DFT results

[B2GP-PLYP-D3(BJ)//ωB97X-D3(BJ)] gas-phase dissociative ionization e⁻ + NiCp(OH) → Ni(OH) + Cp⁺ + 2 e⁻ (remark: not checked against measurements; spin-contaminated; an electronic state is unsure): thermochemical threshold energy at 0 K = 12.01 eV
[ωB97M-V//ωB97X-D3(BJ)] the gas-phase dissociative electron attachment e⁻ + ZnEtPh → ZnEt + Ph⁻ (remark: not checked against measurements): thermochemical threshold energy at 0 K = 2.38 eV
[ωB97M-V//ωB97X-D3(BJ)] dissociative (e,2e) reaction of gas-phase NFCl leading to neutral NF and the Cl⁺ ion (remark: not checked against measurements): thermochemical threshold energy at 0 K = 15.04 eV
[PBE0-D3(BJ)//ωB97X-D3(BJ)] the gas-phase dissociative electron attachment e⁻ + SiHClBr → SiClBr⁻ + H (remark: not checked against measurements): thermochemical threshold energy at 0 K = 0.64 eV
[PBE0-D3(BJ)//ωB97X-D3(BJ)] e + FeO(OH) → O + Fe(OH)+ + 2e (dissociative ionization, gas phase) (remark: not checked against measurements; a ground state's spin is unsure): thermochemical threshold energy at 0 K = 11.98 eV
[ωB97M-V//ωB97X-D3(BJ)] gas-phase dissociative ionization e⁻ + Y(EtCp)3 → Y(EtCp)2 + EtCp⁺ + 2 e⁻ (remark: not checked against measurements; a ground state's spin is unsure): thermochemical threshold energy at 0 K = 12.07 eV
[CCSD(T)//ωB97X-D3(BJ)] electron-induced heterolytic cleavage GeClI3 → GeClI2⁺ + I⁻ in the gas phase (remark: not checked against measurements): thermochemical threshold energy at 0 K = 7.18 eV
[PBE0-D3(BJ)//ωB97X-D3(BJ)] gas-phase dissociative electron attachment e⁻ + Si(allyl)H3 → Si(allyl)H2⁻ (rearranged) + H (remark: not checked against measurements): thermochemical threshold energy at 0 K = 2.39 eV
[r2SCAN-D4//ωB97X-D3(BJ)] gas-phase dissociative ionization e⁻ + RuCp2 → RuCp⁺ + Cp + 2 e⁻ (remark: not checked against measurements): thermochemical threshold energy at 0 K = 11.59 eV
[CCSD(T)//ωB97X-D3(BJ)] the gas-phase dissociative electron attachment e⁻ + ZnHF → ZnH + F⁻ (remark: not checked against measurements): thermochemical threshold energy at 0 K = 2.25 eV
[PBE0-D3(BJ)//ωB97X-D3(BJ)] gas-phase ion-pair formation e⁻ + iPr-fmd → (CH3)2CHNCH⁻ + NiPr⁺ (rearranged) + e⁻, parent molecule: the neutral radical of the N,N'-diisopropylformamidinato ligand (remark: not checked against measurements): thermochemical threshold energy at 0 K = 9.53 eV
[ωB97M-V//ωB97X-D3(BJ)] the gas-phase dissociative electron attachment e⁻ + AlEtCl2 → AlCl2⁻ + C2H5 (remark: not checked against measurements): thermochemical threshold energy at 0 K = 0.99 eV
[B2GP-PLYP-D3(BJ)//ωB97X-D3(BJ)] gas-phase dissociative electron attachment e⁻ + AsH2(SiMe3) → AsH(SiMe3) + H⁻ (remark: not checked against measurements): thermochemical threshold energy at 0 K = 2.52 eV
[PBE0-D3(BJ)//ωB97X-D3(BJ)] the gas-phase dissociative ionization e⁻ + MoF3Cl2 → MoF3Cl + Cl⁺ + 2 e⁻ (remark: not checked against measurements): thermochemical threshold energy at 0 K = 15.42 eV
[r2SCAN-D4//ωB97X-D3(BJ)] NH2⁻ formation from W(NH2)3 by gas-phase DEA with loss of neutral W(NH2)2 (remark: not checked against measurements; a ground state's spin is unsure): thermochemical threshold energy at 0 K = 3.50 eV
[PBE0-D3(BJ)//ωB97X-D3(BJ)] gas-phase dissociative electron attachment e⁻ + BMe2(NH2) → BMe2⁻ + NH2 (remark: not checked against measurements): thermochemical threshold energy at 0 K = 5.78 eV
[B2GP-PLYP-D3(BJ)//ωB97X-D3(BJ)] dissociative electron capture by gaseous GeH3(OH) to give GeH2(OH) + H⁻ (remark: not checked against measurements): thermochemical threshold energy at 0 K = 2.95 eV
[B2GP-PLYP-D3(BJ)//ωB97X-D3(BJ)] gas-phase dissociative ionization e⁻ + W(iPr)Cl5 → WCl5 + iPr⁺ + 2 e⁻ (remark: not checked against measurements): thermochemical threshold energy at 0 K = 8.36 eV
[PBE0-D3(BJ)//ωB97X-D3(BJ)] the gas-phase dissociative electron attachment e⁻ + LaOF → LaO + F⁻ (remark: not checked against measurements): thermochemical threshold energy at 0 K = 2.79 eV
[r2SCAN-D4//ωB97X-D3(BJ)] Br atom elimination from SnBr3 upon gas-phase electron capture to leave the SnBr2⁻ anion (remark: not checked against measurements): thermochemical threshold energy at 0 K = -0.13 eV
[CCSD(T)//ωB97X-D3(BJ)] gas-phase dissociative ionization e⁻ + tBuCHO → CH3C(CH2)(CH3)CHO + H⁺ + 2 e⁻, parent molecule: 2,2-dimethylpropanal: thermochemical threshold energy at 0 K = 17.91 eV
[ωB97M-V//ωB97X-D3(BJ)] gas-phase ion-pair formation e⁻ + Sc(MeCp)2 → Sc(MeCp)⁺ + MeCp⁻ + e⁻ (remark: not checked against measurements): thermochemical threshold energy at 0 K = 8.15 eV
[CCSD(T)//ωB97X-D3(BJ)] H atom elimination from InH3(C2H4) upon gas-phase electron capture to leave the InH2(C2H4)⁻ anion (remark: not checked against measurements): thermochemical threshold energy at 0 K = 1.85 eV
[ωB97M-V//ωB97X-D3(BJ)] H atom elimination from SnH3F upon gas-phase electron capture to leave the SnH2F⁻ anion (remark: not checked against measurements): thermochemical threshold energy at 0 K = 0.82 eV